Calculated properties

PtCr2WN (space group No. 123) was studied in HSE, where its largest single-site spin moment (m_max) equals 2.498 Bohr magnetons.

Within GGA-PBEsol, Cu replacing Ni (next to 4 C) in NiCsC2N2Cl (space group No. 139) (1/4 substitution) is found to have a largest single-site spin moment (m_max) of 1.479 Bohr magnetons.

A neutral Sb vacancy defect (site 1 of 3) in Al5P2Sb3 (space group No. 160) (70-atom supercell) was studied in DD-PBE0 (remark: doubtful: the k-mesh, or the interpolation on it, may be too coarse), where its largest single-site spin moment (m_max) equals 0.049 Bohr magnetons.

TlOsCl6 (space group No. 166) was studied in GGA-PBEsol, where its largest single-site spin moment (m_max) equals 1.501 Bohr magnetons.